Calculated properties

compound, symmetry, case, functional, P-wave modulus M as provided to AMSET [GPa]
Sc₄C₃, I4̄3d, "temperature: 300, bands: hse06, carriers: electrons, doping: 19", strained cells' stresses (r2SCAN+rVV10), 221
La₂GeCl₂, P3̄m1, -, strained cells' stresses (r2SCAN+rVV10), 68
Ge₄Se₃S, P1̄, -, strained cells' stresses (r2SCAN+rVV10), 57
ZnBeO2, I-42d, -, strained cells' stresses (r2SCAN), 301
CuAlSeS, I212121, -, strained cells' stresses (r2SCAN), 126
Na₂GeP₂, Ibam, -, strained cells' stresses (r2SCAN+rVV10), 49
chalcopyrite CuGaSe2, I-42d, "temperature: 300, bands: hse06, carriers: electrons, doping: 19", strained cells' stresses (r2SCAN), 113
lithium calcium germanate (Li₂CaGeO₄), I4̄2m, -, strained cells' stresses (r2SCAN+rVV10), 172
Cs₂SnSe₃, C2/m, -, strained cells' stresses (r2SCAN+rVV10), 21
ScRhTe, F4̄3m, "temperature: 600, carriers: electrons, doping: 19", DFT-r2SCAN, 190
Bi2Si3O9, P63/m, -, strained cells' stresses (r2SCAN), 120
tin sesquiselenide (Sn₂Se₃), Pnma, "temperature: 300, bands: hse06, carriers: electrons, doping: 19", strained cells' stresses (r2SCAN+rVV10), 48
Mg₄TeSe₃, R3m, -, strained cells' stresses (r2SCAN+rVV10), 68
ReTeSe, F4̄3m, -, strained cells' stresses (r2SCAN+rVV10), 156
Ta₂Ni₃Se₈, Pbam, "temperature: 300, carriers: holes, doping: 19", DFT-r2SCAN, 65
KBaSb, P-62m, -, strained cells' stresses (r2SCAN+rVV10), 44